Calculated properties

- hexagonal Cr<sub>2</sub>In<sub>2</sub>C (space group P6<sub>3</sub>/mmc), using the Mo<sub>2</sub>In<sub>2</sub>C cell parameters: r2SCAN near-Fermi-level density of states (DOS, window half-width ≈ 0.2 eV) 0.534 states/eV per atom, spin polarization near E<sub>F</sub> 46.72 %, maximum spin magnetic moment on a single atom 1.696 μB
- rhombohedral Y<sub>2</sub>Ga<sub>2</sub>Se (space group R-3m): HSE06 calculated E<sub>gap</sub> 0.00 eV
- VAu (space group P4/mmm): SCAN near-Fermi-level density of states (DOS, window half-width ≈ 0.4 eV) 0.770 states/eV per atom, maximum spin magnetic moment on a single atom 1.817 μB
- Al4CoPt2Ta (space group P4/mmm): MACE-MPA-0 (machine-learned potential) (remark: without LO-TO splitting) highest Γ-point phonon frequency 311 cm-1
- rhombohedral Ba<sub>2</sub>LaTaO<sub>6</sub> (space group R-3), under uniaxial strain of +1.5% in the [1-100] direction: r2SCAN (remark: doubtful: the cells may differ in a second way, such as a distortion that only some of them made, so their differences needn't come from the stated change) calculated E<sub>gap</sub> 4.09 eV
- rhombohedral W<sub>7</sub>Co<sub>6</sub> (space group R-3m), +2.4% (10-10) biaxial strain: LDA near-Fermi-level density of states (DOS, window half-width ≈ 0.4 eV) 0.968 states/eV per atom
- tetragonal MgCd<sub>2</sub>Zn<sub>2</sub>O<sub>5</sub> (space group I-4m2), +1.6% equibiaxial strain in (001), other strain components zero: r2SCAN strong-absorption onset (α = 10 μm⁻¹) 2.540 eV, reflectance (589 nm) 13.12 %, RI at 589 nm 2.046, optical constant k at λ = 589 nm 0.376, RI at 193 nm 1.877, optical constant k at λ = 193 nm 0.569
- orthorhombic ordered Hf<sub>0.5</sub>Ti<sub>0.5</sub>N (space group Pmmn): AM05 (remark: doubtful: it includes the strain energy of another functional's geometry) enthalpy of formation -1.81 eV/atom
- tetragonal Zr<sub>3</sub>W<sub>2</sub> (space group I4/mmm), under uniaxial strain of -1.6% in the [001] direction: r2SCAN length of lattice vector a 3.405 Å, lattice parameter c 17.00 Å, ρ<sub>calc</sub> 10.81 g/cm^3, mean NN distance 2.853 Å, minimum first-shell distance around W 2.827 Å, longest W–neighbour distance in the first coordination sphere 2.956 Å
- Mo4Pd4AgAu3 (space group C2): r2SCAN (remark: doubtful: it includes the strain energy of another functional's geometry) enthalpy of formation 0.14 eV/atom
- tetragonal Tl<sub>2</sub>FeF<sub>5</sub> (space group P4/mmm): HSE06 calculated E<sub>gap</sub> 4.19 eV
- ScPt2Cd (space group P4/mmm): PBEsol bulk modulus B 164 GPa